First-principles data

At the HSE06 + SOC level, valence-band holes in tetragonal CsAuBr3 perovskite shows a Seebeck coefficient at 600 K (doping 1e+18 per cm³) of 546 μV/K, a Seebeck coefficient at 600 K (doping 1e+19 per cm³) of 357 μV/K, a Seebeck coefficient at 600 K (doping 1e+20 per cm³) of 176 μV/K and a Seebeck coefficient at 600 K (doping 1e+21 per cm³) of 54 μV/K.
According to HSE06 + SOC, n-type carriers in Ca2ZrO4 [No. 55] has a Seebeck coefficient at 300 K (doping 1e+18 per cm³) of -506 μV/K, a Seebeck coefficient at 300 K (doping 1e+19 per cm³) of -310 μV/K, a Seebeck coefficient at 300 K (doping 1e+20 per cm³) of -138 μV/K and a Seebeck coefficient at 300 K (doping 1e+21 per cm³) of -49 μV/K.